First-principles data

We ran LAK on r2SCAN geometries on an In atom (neighbours O at 2.06, 2.11, 2.19 and 2.33 Å; nearest metal In at 3.26 Å; 1.96 Å from the defect) with the most spin in its sphere at an O vacancy with one H 3.3 Å away (charge 0; as H on metal; the missing O was bonded to 1 In and 2 Zn; the metals nearest to the vacant site are In at 2.0 Å, In at 2.0 Å, In at 2.6 Å, In at 2.7 Å and In at 3.8 Å) in amorphous indium zinc oxide with an atomic In:Zn ratio of 2:1 (remark: a learned potential made the glass; it may ionize in a larger cell; this form is never the stable one in HSE06) and found that its site-projected s spin magnetisation (PAW sphere) is 0.062 electrons, its l = 1 projected spin population in the atom's PAW augmentation sphere is 0.062 electrons and its l = 2 spin population in the atom's PAW augmentation sphere is 0.006 electrons.
We ran LAK on r2SCAN geometries on an In atom (neighbours O at 2.11, 2.12, 2.14, 2.16 and 2.36 Å; nearest metal Ga at 2.98 Å; 2.35 Å from the defect) at an O vacancy with one H 2.3 Å away (charge 0; as H on metal; the missing O was bonded to 4 In; the metals nearest to the vacant site are In at 1.9 Å, In at 2.3 Å, In at 2.6 Å, In at 2.8 Å and In at 3.5 Å) in amorphous In-Ga-Zn oxide (In:Ga:Zn = 2:1:1) (remark: a learned potential made the glass; this form is never the stable one in HSE06) and found that its site-projected s spin magnetisation (PAW sphere) is 0.005 electrons, its l = 1 projected spin population in the atom's PAW augmentation sphere is 0.008 electrons and its l = 2 spin population in the atom's PAW augmentation sphere is 0.005 electrons.
When a Ga atom (neighbours O at 1.82, 1.85, 1.85 and 1.92 Å; nearest metal In at 3.01 Å; 4.56 Å from the defect) at an O vacancy with one H 2.4 Å away (charge 0; as H on metal; the missing O was bonded to 2 In, 1 Ga and 1 Zn; the metals nearest to the vacant site are In at 2.0 Å, In at 2.1 Å, Ga at 2.2 Å, Zn at 2.5 Å and Zn at 3.6 Å) in amorphous In-Ga-Zn oxide (In:Ga:Zn = 1:3:2) is calculated with DFT (r2SCAN) (remark: a learned potential made the glass; this form is never the stable one in HSE06), the site-projected s spin magnetisation (PAW sphere) is 0.007 electrons, the l = 1 projected spin population in the atom's PAW augmentation sphere is 0.008 electrons and the l = 2 spin population in the atom's PAW augmentation sphere is 0.001 electrons.
We ran DFT (r2SCAN) on an In atom (neighbours O at 2.03, 2.06, 2.16, 2.22 and 2.25 Å; nearest metal Ga at 3.04 Å; 7.1 Å from the defect) at an O vacancy holding one H (charge 0; as H on metal; the missing O was bonded to 2 In and 2 Ga; nearest metals Ga at 1.7 Å, Ga at 2.3 Å, In at 2.4 Å, In at 2.6 Å and Ga at 3.6 Å) in amorphous indium gallium oxide with an atomic In:Ga ratio of 1:2 (remark: a learned potential made the glass; it may ionize in a larger cell; this form is never the stable one in HSE06) and found that its site-projected s spin magnetisation (PAW sphere) is 0.005 electrons, its l = 1 projected spin population in the atom's PAW augmentation sphere is 0.003 electrons and its l = 2 spin population in the atom's PAW augmentation sphere is 0.002 electrons.
When an In atom (neighbours O at 2.05, 2.11, 2.13, 2.22 and 2.24 Å; nearest metal Zn at 3.06 Å; 4.64 Å from the defect) at an O vacancy with one H 2.7 Å away (charge 0; as H on metal; the missing O was bonded to 1 In and 3 Zn; the metals nearest to the vacant site are Zn at 1.8 Å, Zn at 1.9 Å, Zn at 1.9 Å, In at 2.6 Å and In at 2.9 Å) in amorphous In-Zn oxide (In:Zn = 1:2) is calculated with DFT (r2SCAN) (remark: a learned potential made the glass; it may ionize in a larger cell; this form is never the stable one in HSE06), the site-projected s spin magnetisation (PAW sphere) is 0.004 electrons, the l = 1 projected spin population in the atom's PAW augmentation sphere is 0.000 electrons and the l = 2 spin population in the atom's PAW augmentation sphere is 0.000 electrons.
When a Ga atom (neighbours O at 1.83, 1.84, 1.84 and 1.88 Å; nearest metal Ga at 2.77 Å; 2.72 Å from the defect) at an O vacancy holding one H (charge 0; as H on metal; the missing O was bonded to 2 In and 2 Zn; nearest metals Zn at 1.7 Å, Zn at 1.8 Å, Ga at 2.7 Å, In at 2.7 Å and Ga at 3.3 Å) in a-InGaZnO₄ (cooling rate 270 K/ps) is calculated with HSE06 on r2SCAN geometries (remark: a learned potential made the glass; it may ionize in a larger cell; this form is never the stable one in HSE06), the site-projected s spin magnetisation (PAW sphere) is 0.005 electrons, the l = 1 projected spin population in the atom's PAW augmentation sphere is 0.005 electrons and the l = 2 spin population in the atom's PAW augmentation sphere is 0.001 electrons.
We ran HSE06 on r2SCAN geometries on a Ga atom (neighbours O at 1.86, 1.88 and 1.91 Å; nearest metal Ga at 2.68 Å; 4.28 Å from the defect) with the most spin in its sphere at an O vacancy holding one H (charge 0; as H on metal; the missing O was bonded to 1 Ga and 3 Zn; nearest metals Zn at 1.5 Å, Ga at 2.0 Å, Zn at 2.5 Å, Ga at 3.1 Å and Zn at 3.1 Å) in amorphous In-Ga-Zn oxide (In:Ga:Zn = 1:3:6) (remark: a learned potential made the glass; this form is never the stable one in HSE06) and found that its site-projected s spin magnetisation (PAW sphere) is 0.120 electrons, its l = 1 projected spin population in the atom's PAW augmentation sphere is 0.114 electrons and its l = 2 spin population in the atom's PAW augmentation sphere is 0.008 electrons.
When a Zn atom (neighbours O at 1.88, 1.93 and 1.94 Å; nearest metal Ga at 2.84 Å; 2.52 Å from the defect) at an O vacancy (charge +1; the missing O was bonded to 2 Ga and 1 Zn; nearest metals Ga at 1.9 Å, Zn at 2.5 Å, Zn at 2.9 Å, Ga at 3.2 Å and Ga at 3.5 Å) in amorphous gallium zinc oxide with an atomic Ga:Zn ratio of 2:1 is calculated with DFT (r2SCAN) (remark: a learned potential made the glass; this form is never the stable one in HSE06), the site-projected s spin magnetisation (PAW sphere) is 0.006 electrons, the l = 1 projected spin population in the atom's PAW augmentation sphere is 0.007 electrons and the l = 2 spin population in the atom's PAW augmentation sphere is 0.009 electrons.
When a Zn atom (neighbours O at 1.88, 1.94 and 1.96 Å; nearest metal Zn at 2.86 Å; 1.74 Å from the defect) at an O vacancy with one H 4.0 Å away (charge 0; as H on metal; the missing O was bonded to 4 Zn; the metals nearest to the vacant site are Zn at 1.7 Å, Zn at 1.9 Å, Zn at 2.0 Å, In at 2.5 Å and Zn at 3.2 Å) in amorphous 5:1:6 indium-gallium-zinc oxide is calculated with DFT (r2SCAN) (remark: a learned potential made the glass; it may ionize in a larger cell; this form is never the stable one in HSE06), the site-projected s spin magnetisation (PAW sphere) is 0.028 electrons, the l = 1 projected spin population in the atom's PAW augmentation sphere is 0.033 electrons and the l = 2 spin population in the atom's PAW augmentation sphere is 0.011 electrons.
We ran DFT (r2SCAN) on a Ga atom (neighbours O at 1.84, 1.89, 1.94, 2.04 and 2.04 Å; nearest metal Zn at 2.83 Å; 4.02 Å from the defect) at an O vacancy with one H 2.0 Å away (charge 0; as H on metal; the missing O was bonded to 2 Ga and 1 Zn; the metals nearest to the vacant site are Ga at 1.6 Å, Zn at 2.1 Å, Ga at 2.3 Å, Ga at 3.1 Å and Zn at 3.1 Å) in amorphous In-Ga-Zn oxide (In:Ga:Zn = 1:2:1) (remark: a learned potential made the glass; this form is never the stable one in HSE06) and found that its site-projected s spin magnetisation (PAW sphere) is 0.001 electrons, its l = 1 projected spin population in the atom's PAW augmentation sphere is 0.002 electrons and its l = 2 spin population in the atom's PAW augmentation sphere is 0.001 electrons.
When a Zn atom (neighbours O at 2.00, 2.00, 2.02, 2.13 and 2.23 Å; nearest metal Ga at 2.99 Å; 4.88 Å from the defect) at an O vacancy holding one H (charge 0; as H on metal; the missing O was bonded to 1 Ga and 2 Zn; nearest metals Zn at 1.7 Å, Ga at 1.9 Å, Zn at 2.3 Å, Zn at 3.2 Å and Zn at 3.4 Å) in amorphous gallium zinc oxide with an atomic Ga:Zn ratio of 1:2 is calculated with LAK on r2SCAN geometries (remark: a learned potential made the glass; it may ionize in a larger cell; this form is never the stable one in HSE06), the site-projected s spin magnetisation (PAW sphere) is 0.004 electrons, the l = 1 projected spin population in the atom's PAW augmentation sphere is 0.003 electrons and the l = 2 spin population in the atom's PAW augmentation sphere is 0.002 electrons.
When an In atom (neighbours O at 2.12, 2.13, 2.18, 2.25, 2.35 and 2.46 Å; nearest metal Zn at 3.00 Å; 5.98 Å from the defect) at an O vacancy holding one H (charge 0; as H on metal; the missing O was bonded to 2 In and 1 Zn; nearest metals Zn at 1.9 Å, In at 2.1 Å, In at 2.9 Å, In at 3.2 Å and In at 3.4 Å) in amorphous indium zinc oxide with an atomic In:Zn ratio of 1:1 is calculated with HSE06 on r2SCAN geometries (remark: a learned potential made the glass; it may ionize in a larger cell; this form is never the stable one in HSE06), the site-projected s spin magnetisation (PAW sphere) is 0.003 electrons, the l = 1 projected spin population in the atom's PAW augmentation sphere is 0.000 electrons and the l = 2 spin population in the atom's PAW augmentation sphere is 0.000 electrons.
When a Zn atom (neighbours O at 1.89, 1.94, 1.97 and 2.22 Å; nearest metal Zn at 2.92 Å; 6.52 Å from the defect) at an O vacancy holding one H (charge 0; as H on metal; the missing O was bonded to 2 Ga and 1 Zn; nearest metals Ga at 1.7 Å, Zn at 2.0 Å, Ga at 2.9 Å, Zn at 3.0 Å and Zn at 3.3 Å) in amorphous gallium zinc oxide with an atomic Ga:Zn ratio of 1:5 is calculated with DFT (r2SCAN) (remark: a learned potential made the glass; it may ionize in a larger cell; this form is never the stable one in HSE06), the site-projected s spin magnetisation (PAW sphere) is 0.004 electrons, the l = 1 projected spin population in the atom's PAW augmentation sphere is 0.002 electrons and the l = 2 spin population in the atom's PAW augmentation sphere is 0.001 electrons.
We ran HSE06 on r2SCAN geometries on a Ga atom (neighbours O at 1.84, 1.85, 1.87 and 1.91 Å; nearest metal Ga at 3.09 Å; 3.48 Å from the defect) at an O vacancy with one H 4.3 Å away (charge 0; as H on metal; the missing O was bonded to 3 Ga; the metals nearest to the vacant site are Ga at 1.7 Å, Zn at 2.0 Å, In at 2.1 Å, Ga at 3.1 Å and Zn at 3.4 Å) in amorphous 1:4:1 indium-gallium-zinc oxide (remark: a learned potential made the glass; this form is never the stable one in HSE06) and found that its site-projected s spin magnetisation (PAW sphere) is 0.002 electrons, its l = 1 projected spin population in the atom's PAW augmentation sphere is 0.003 electrons and its l = 2 spin population in the atom's PAW augmentation sphere is 0.001 electrons.
When a Zn atom (neighbours O at 1.94, 2.01, 2.08 and 2.10 Å; nearest metal Zn at 2.89 Å; 5.36 Å from the defect) at an O vacancy holding one H (charge 0; as H on metal; the missing O was bonded to 3 In; nearest metals In at 2.1 Å, In at 2.2 Å, In at 2.8 Å, In at 3.5 Å and Zn at 3.6 Å) in amorphous indium zinc oxide with an atomic In:Zn ratio of 1:5 is calculated with DFT (r2SCAN) (remark: a learned potential made the glass; it may ionize in a larger cell; this form is never the stable one in HSE06), the site-projected s spin magnetisation (PAW sphere) is 0.003 electrons, the l = 1 projected spin population in the atom's PAW augmentation sphere is 0.002 electrons and the l = 2 spin population in the atom's PAW augmentation sphere is 0.002 electrons.
We ran LAK on r2SCAN geometries on an H atom (neighbours Ga at 1.62 Å (which has 4 O), In at 2.07 Å (6 O); nearest O at 2.35 and 2.58 Å) at an O vacancy with one H 3.4 Å away (charge 0; as H on metal; the missing O was bonded to 2 In and 2 Ga; the metals nearest to the vacant site are In at 2.2 Å, In at 2.3 Å, Zn at 2.4 Å, In at 2.7 Å and Ga at 3.2 Å) in amorphous 2:3:1 indium-gallium-zinc oxide (remark: a learned potential made the glass; this form is never the stable one in HSE06) and found that its site-projected s spin magnetisation (PAW sphere) is 0.001 electrons.
We ran LAK on r2SCAN geometries on an O atom (neighbours Ga at 1.82 Å (which has 4 O), In at 2.09 Å (6 O), In at 2.16 Å (4 O); 3.12 Å from the defect) at an O vacancy (charge +1; the missing O was bonded to 2 In and 1 Ga; nearest metals In at 2.0 Å, Ga at 2.0 Å, In at 2.0 Å, In at 3.5 Å and In at 3.9 Å) in amorphous indium gallium oxide with an atomic In:Ga ratio of 2:1 (remark: a learned potential made the glass; the structure isn't a minimum in HSE06; it may ionize in a larger cell; this form is never the stable one in HSE06) and found that its site-projected s spin magnetisation (PAW sphere) is 0.008 electrons and its l = 1 projected spin population in the atom's PAW augmentation sphere is 0.045 electrons.
When an In atom (neighbours O at 2.11, 2.16 and 2.18 Å; H at 2.05 Å; nearest metal Zn at 2.78 Å; 1.63 Å from the defect) with the most spin in its sphere at an O vacancy holding one H (charge 0; as H on metal; the missing O was bonded to 1 In, 1 Ga and 2 Zn; nearest metals In at 1.6 Å, Zn at 2.3 Å, Zn at 2.4 Å, Ga at 2.4 Å and Ga at 3.5 Å) in amorphous 1:1:2 indium-gallium-zinc oxide is calculated with HSE06 on r2SCAN geometries (remark: a learned potential made the glass; this form is never the stable one in HSE06), the site-projected s spin magnetisation (PAW sphere) is 0.142 electrons, the l = 1 projected spin population in the atom's PAW augmentation sphere is 0.061 electrons and the l = 2 spin population in the atom's PAW augmentation sphere is 0.008 electrons.
When an In atom (neighbours O at 2.06, 2.11, 2.16, 2.18 and 2.26 Å; nearest metal In at 3.15 Å; 5.34 Å from the defect) at an O vacancy holding one H (charge 0; as H on metal; the missing O was bonded to 2 In and 1 Zn; nearest metals Zn at 1.8 Å, In at 1.8 Å, In at 3.3 Å, Ga at 3.5 Å and In at 3.5 Å) in amorphous 4:2:3 indium-gallium-zinc oxide is calculated with LAK on r2SCAN geometries (remark: a learned potential made the glass; it may ionize in a larger cell; this form is never the stable one in HSE06), the site-projected s spin magnetisation (PAW sphere) is 0.002 electrons, the l = 1 projected spin population in the atom's PAW augmentation sphere is 0.000 electrons and the l = 2 spin population in the atom's PAW augmentation sphere is 0.000 electrons.
When an H atom (neighbours Zn at 1.66 Å (which has 3 O), Zn at 1.67 Å (3 O); nearest O at 2.72 and 2.85 Å) at an O vacancy holding one H (charge 0; as H on metal; the missing O was bonded to 4 Zn; nearest metals Zn at 1.9 Å, Zn at 2.1 Å, Zn at 2.1 Å, Zn at 2.7 Å and Zn at 3.3 Å) in amorphous indium zinc oxide with an atomic In:Zn ratio of 1:3 is calculated with DFT (r2SCAN) (remark: a learned potential made the glass; the structure isn't a minimum in HSE06; it may ionize in a larger cell; this form is never the stable one in HSE06), the site-projected s spin magnetisation (PAW sphere) is 0.002 electrons.
When an O atom (neighbours Ga at 1.85 Å (which has 3 O), Ga at 1.89 Å (4 O), In at 2.24 Å (4 O); 2.6 Å from the defect) at an O vacancy with one H 3.0 Å away (charge 0; as H on metal; the missing O was bonded to 2 In, 1 Ga and 1 Zn; the metals nearest to the vacant site are In at 2.0 Å, In at 2.1 Å, In at 2.5 Å, Zn at 2.6 Å and Ga at 3.2 Å) in amorphous 3:1:1 indium-gallium-zinc oxide is calculated with LAK on r2SCAN geometries (remark: a learned potential made the glass; this form is never the stable one in HSE06), the site-projected s spin magnetisation (PAW sphere) is 0.006 electrons and the l = 1 projected spin population in the atom's PAW augmentation sphere is 0.047 electrons.
We ran DFT (r2SCAN) on a Ga atom (neighbours O at 1.81, 1.82 and 1.85 Å; nearest metal Zn at 2.99 Å; 1.72 Å from the defect) at an O vacancy with one H 3.3 Å away (charge 0; as H on metal; the missing O was bonded to 1 Ga and 3 Zn; the metals nearest to the vacant site are Ga at 1.7 Å, In at 1.9 Å, Zn at 2.2 Å, Ga at 3.3 Å and In at 3.8 Å) in amorphous 3:2:1 indium-gallium-zinc oxide (remark: a learned potential made the glass; this form is never the stable one in HSE06) and found that its site-projected s spin magnetisation (PAW sphere) is 0.042 electrons, its l = 1 projected spin population in the atom's PAW augmentation sphere is 0.066 electrons and its l = 2 spin population in the atom's PAW augmentation sphere is 0.011 electrons.
We ran LAK on r2SCAN geometries on an In atom (neighbours O at 2.15, 2.18, 2.20, 2.21, 2.38 and 2.40 Å; nearest metal Ga at 3.11 Å; 4.97 Å from the defect) at an O vacancy with one H 2.6 Å away (charge 0; as H on metal; the missing O was bonded to 2 In and 1 Ga; the metals nearest to the vacant site are Ga at 1.9 Å, In at 2.3 Å, In at 2.3 Å, Ga at 3.0 Å and In at 3.4 Å) in amorphous indium gallium oxide with an atomic In:Ga ratio of 3:1 (remark: a learned potential made the glass; this form is never the stable one in HSE06) and found that its site-projected s spin magnetisation (PAW sphere) is 0.001 electrons, its l = 1 projected spin population in the atom's PAW augmentation sphere is 0.000 electrons and its l = 2 spin population in the atom's PAW augmentation sphere is 0.000 electrons.
When a Ga atom (neighbours O at 1.87, 1.88, 1.90, 1.95 and 2.25 Å; nearest metal Ga at 2.89 Å; 2.99 Å from the defect) at an O vacancy with one H 2.9 Å away (charge 0; as H on metal; the missing O was bonded to 3 Ga; the metals nearest to the vacant site are Ga at 1.7 Å, Ga at 1.8 Å, Ga at 2.2 Å, Ga at 3.4 Å and Ga at 3.4 Å) in amorphous gallium zinc oxide with an atomic Ga:Zn ratio of 5:1 is calculated with DFT (r2SCAN) (remark: a learned potential made the glass; this form is never the stable one in HSE06), the site-projected s spin magnetisation (PAW sphere) is 0.005 electrons, the l = 1 projected spin population in the atom's PAW augmentation sphere is 0.005 electrons and the l = 2 spin population in the atom's PAW augmentation sphere is 0.001 electrons.
When an In atom (neighbours O at 2.01, 2.03, 2.24 and 2.43 Å; nearest metal In at 2.99 Å; 3.12 Å from the defect) with the most spin in its sphere at an O vacancy holding one H (charge 0; as H on metal; the missing O was bonded to 3 In; nearest metals In at 2.1 Å, In at 2.1 Å, In at 2.2 Å, In at 3.1 Å and Zn at 3.5 Å) in amorphous In-Zn oxide (In:Zn = 5:1) is calculated with LAK on r2SCAN geometries (remark: a learned potential made the glass; the structure isn't a minimum in HSE06; it may ionize in a larger cell; this form is never the stable one in HSE06), the site-projected s spin magnetisation (PAW sphere) is 0.098 electrons, the l = 1 projected spin population in the atom's PAW augmentation sphere is 0.096 electrons and the l = 2 spin population in the atom's PAW augmentation sphere is 0.000 electrons.
When a Ga atom (neighbours O at 1.83, 1.88, 1.89 and 1.89 Å; H at 2.19 Å; nearest metal Ga at 2.82 Å; 2.07 Å from the defect) at an O vacancy holding one H (charge 0; as H on metal; the missing O was bonded to 3 Ga; nearest metals Ga at 1.9 Å, Ga at 2.1 Å, Ga at 2.1 Å, Ga at 3.1 Å and Ga at 3.6 Å) in glassy Ga₂O₃ is calculated with LAK on r2SCAN geometries (remark: a learned potential made the glass; this form is never the stable one in HSE06), the site-projected s spin magnetisation (PAW sphere) is 0.013 electrons, the l = 1 projected spin population in the atom's PAW augmentation sphere is 0.008 electrons and the l = 2 spin population in the atom's PAW augmentation sphere is 0.000 electrons.
We ran LAK on r2SCAN geometries on an In atom (neighbours O at 2.06, 2.10, 2.13, 2.13 and 2.17 Å; nearest metal Zn at 2.87 Å; 6.23 Å from the defect) at an O vacancy holding one H (charge 0; as H on metal; the missing O was bonded to 2 In and 1 Ga; nearest metals Ga at 1.8 Å, In at 2.4 Å, In at 2.5 Å, Ga at 3.1 Å and Zn at 3.2 Å) in amorphous In-Ga-Zn oxide (In:Ga:Zn = 3:1:2) (remark: a learned potential made the glass; it may ionize in a larger cell; this form is never the stable one in HSE06) and found that its site-projected s spin magnetisation (PAW sphere) is 0.003 electrons, its l = 1 projected spin population in the atom's PAW augmentation sphere is 0.001 electrons and its l = 2 spin population in the atom's PAW augmentation sphere is 0.001 electrons.